## amorphous SiO2 surface bearing 4.1 OH groups per nm², tricarbonyl(trimethylenemethane)ruthenium adsorbed on a full inhibitor layer of 1,2,4-triazole (bound by triazole + OH* → C2H2N3* + H2O; 3.4 per nm²), 1.45 nm² cell
r²SCAN+rVV10 results
remark: not checked against measurements; one patch of a glass that a learned potential made; the slab has a lower form
molecular E_ads, negative for exothermic adsorption: -0.60 eV

## clean ruthenium (0001) surface, bis(ethylcyclopentadienyl)ruthenium adsorbed on a full inhibitor layer of 1,2-ethanedithiol (bound by ethanedithiol → C2H5S2* + ½ H2; 3.2 per nm²), 1.57 nm² cell
optB88-vdW//r²SCAN+rVV10 results
remark: not checked against measurements
molecular E_ads, negative for exothermic adsorption: -0.89 eV

## bare W(110), dicarbonyl(methylcyclopentadienyl)(nitrosyl)molybdenum adsorbed on a full inhibitor layer of acetylacetone (enol) (bound by Hacac → C5H7O2* + ½ H2; 2.7 per nm²), less one molecule per cell,, 1.48 nm² cell
r²SCAN+rVV10 results
remark: not checked against measurements; the adsorbed molecule has taken so much charge that it has all but reacted
molecular E_ads, negative for exothermic adsorption: -6.54 eV

## amorphous Si3N4 film surface with NH2 and NH site densities of 4.3 and 4.3 nm⁻², respectively, HfCl4 adsorbed on a full inhibitor layer of butylamine (bound by BuNH2 → C4H11N*; 1.7 per nm²), 1.16 nm² cell
r²SCAN+rVV10 results
remark: not checked against measurements; one patch of a glass that a learned potential made; the slab has a lower form
molecular E_ads, negative for exothermic adsorption: -2.37 eV